Computed values

Bi1 O6 Y3 (Cmc2₁, #36), holes
functional: r²SCAN + spin-orbit coupling
highest power factor over relaxation time (300 K): 4.6 ×10¹⁰ W/(m K² s)
highest power factor over relaxation time (600 K): 9.1 ×10¹⁰ W/(m K² s)
highest power factor over relaxation time (900 K): 11 ×10¹⁰ W/(m K² s)

Cd2 Mg1 S3 (Cmc2₁, #36), holes
functional: HSE06 + spin-orbit coupling
highest power factor over relaxation time (300 K): 12 ×10¹⁰ W/(m K² s)
highest power factor over relaxation time (600 K): 33 ×10¹⁰ W/(m K² s)
highest power factor over relaxation time (900 K): 50 ×10¹⁰ W/(m K² s)

ordered In₀.₅Al₀.₅P (P4̄m2, #115), electrons in the conduction band
functional: HSE06 + spin-orbit coupling
highest power factor over relaxation time (with a coefficient of at least 100 microvolt per K, 300 K): 8.3 ×10¹⁰ W/(m K² s)
highest power factor over relaxation time (with a coefficient of at least 100 microvolt per K, 600 K): 39 ×10¹⁰ W/(m K² s)

Ca2 O8 Ti3 (C2/m, #12), electrons in the conduction band
functional: r²SCAN + spin-orbit coupling
highest power factor over relaxation time (300 K): 16 ×10¹⁰ W/(m K² s)
highest power factor over relaxation time (600 K): 32 ×10¹⁰ W/(m K² s)
highest power factor over relaxation time (900 K): 40 ×10¹⁰ W/(m K² s)

As1 Ge1 S1 (Pnna, #52), holes
functional: HSE06 + spin-orbit coupling
highest power factor over relaxation time (300 K): 18 ×10¹⁰ W/(m K² s)
highest power factor over relaxation time (600 K): 29 ×10¹⁰ W/(m K² s)
highest power factor over relaxation time (900 K): 33 ×10¹⁰ W/(m K² s)

ordered CuGa₀.₅Al₀.₅Se₂ (I4̄, #82), electrons in the conduction band
functional: HSE06 + spin-orbit coupling
highest power factor over relaxation time (with a coefficient of at least 100 microvolt per K, 600 K): 4.1 ×10¹⁰ W/(m K² s)
highest power factor over relaxation time (with a coefficient of at least 100 microvolt per K, 900 K): 8.1 ×10¹⁰ W/(m K² s)

Ag2 Cd1 S1 Si1 Te3 (Cm, #8), electrons in the conduction band
functional: HSE06 + spin-orbit coupling
highest power factor over relaxation time (with a coefficient of at least 100 microvolt per K, 300 K): 1.5 ×10¹⁰ W/(m K² s)
highest power factor over relaxation time (with a coefficient of at least 100 microvolt per K, 600 K): 7.6 ×10¹⁰ W/(m K² s)
highest power factor over relaxation time (with a coefficient of at least 100 microvolt per K, 900 K): 24 ×10¹⁰ W/(m K² s)

Bi3TaO7 (P-1), holes
functional: HSE06 + spin-orbit coupling
highest power factor over relaxation time (300 K): 15 ×10¹⁰ W/(m K² s)
highest power factor over relaxation time (600 K): 24 ×10¹⁰ W/(m K² s)
highest power factor over relaxation time (900 K): 26 ×10¹⁰ W/(m K² s)

Cu2 Hg1 S2 Sn1 Te2 (Fmm2, #42), holes
functional: r²SCAN + spin-orbit coupling
remark: The undoped crystal's own electrons and holes change the coefficient by 10 μV/K or more up to 10²⁰ per cm³ at 300 K, up to 10²⁰ at 600 K and up to 10²¹ at 900 K, and the second set's often at heavier doping and lower temperature too. Those values, of which some even have their sign reversed, hang on the overlap, and on giving electrons and holes the same relaxation time. r2SCAN can close a real gap. HSE06 gives these bands a gap of 0.23 eV
highest power factor over relaxation time (300 K): 10 ×10¹⁰ W/(m K² s)
highest power factor over relaxation time (600 K): 30 ×10¹⁰ W/(m K² s)
highest power factor over relaxation time (900 K): 45 ×10¹⁰ W/(m K² s)

Ag2S3 (Fdd2), electrons
functional: HSE06 + spin-orbit coupling
highest power factor over relaxation time (300 K): 11 ×10¹⁰ W/(m K² s)
highest power factor over relaxation time (600 K): 29 ×10¹⁰ W/(m K² s)
highest power factor over relaxation time (900 K): 43 ×10¹⁰ W/(m K² s)

MgZn2S3 (Cmc21), holes
functional: r²SCAN + spin-orbit coupling
highest power factor over relaxation time (300 K): 13 ×10¹⁰ W/(m K² s)
highest power factor over relaxation time (600 K): 37 ×10¹⁰ W/(m K² s)
highest power factor over relaxation time (900 K): 58 ×10¹⁰ W/(m K² s)

TbCu4In (F-43m), electrons
functional: r²SCAN + spin-orbit coupling
remark: The undoped crystal's own electrons and holes change the coefficient by 10 μV/K or more up to 10²⁰ per cm³ at 300 K, up to 10²⁰ at 600 K and up to 10²⁰ at 900 K, and the second set's often at heavier doping and lower temperature too. Those values, of which some even have their sign reversed, hang on the overlap, and on giving electrons and holes the same relaxation time. r2SCAN can close a real gap. In the DFT code and without spin-orbit coupling, HSE06 gives these bands no gap
highest power factor over relaxation time (300 K): 8.2 ×10¹⁰ W/(m K² s)
highest power factor over relaxation time (600 K): 29 ×10¹⁰ W/(m K² s)
highest power factor over relaxation time (900 K): 55 ×10¹⁰ W/(m K² s)

wurtz-stannite Ag₂CdGeS₄, holes
functional: HSE06 + spin-orbit coupling
highest power factor over relaxation time (with a coefficient of at least 100 microvolt per K, 300 K): 7.6 ×10¹⁰ W/(m K² s)

ordered In₀.₅Al₀.₅F₂ (C2/c, #15), electrons in the conduction band
functional: r²SCAN + spin-orbit coupling
highest power factor over relaxation time (300 K): 19 ×10¹⁰ W/(m K² s)
highest power factor over relaxation time (600 K): 36 ×10¹⁰ W/(m K² s)
highest power factor over relaxation time (900 K): 56 ×10¹⁰ W/(m K² s)

magnesium zirconate (R3̄, #148), electrons in the conduction band
functional: r²SCAN + spin-orbit coupling
highest power factor over relaxation time (300 K): 30 ×10¹⁰ W/(m K² s)
highest power factor over relaxation time (600 K): 35 ×10¹⁰ W/(m K² s)
highest power factor over relaxation time (900 K): 36 ×10¹⁰ W/(m K² s)

Ag2 Be1 Se4 Sn1 (I4̄, #82), holes
functional: r²SCAN + spin-orbit coupling
remark: The undoped crystal's own electrons and holes change the coefficient by 10 μV/K or more up to 10¹⁸ per cm³ at 900 K, and the second set's often at heavier doping and lower temperature too. Those values hang on the gap, and on giving electrons and holes the same relaxation time. r2SCAN usually makes a gap too narrow. HSE06 gives these bands a gap of 1.39 eV
highest power factor over relaxation time (with a coefficient of at least 100 microvolt per K, 300 K): 18 ×10¹⁰ W/(m K² s)